Computed values

r²SCAN+rVV10 gives IrLi2Cl6 in R-3 an Ir-site μ_spin magnitude (incl. SOC) of 0.07 μ_B and a total spin magnetic moment with spin-orbit coupling of 0.13 μB per formula unit.
r²SCAN with HSE06 band edges gives vanadium on the bismuth site in tetragonal scheelite VBiO4 (in the growth that favours it most) a ΔE_f(q = +2) with the Fermi energy at the VBM of -1.07 eV, a ΔE_f(q = +1) with the Fermi energy at the VBM of 0.05 eV, a ΔE_f(q = 0) with the Fermi energy at the VBM of 1.73 eV and a ΔE_f(q = -1) with the Fermi energy at the VBM of 4.13 eV.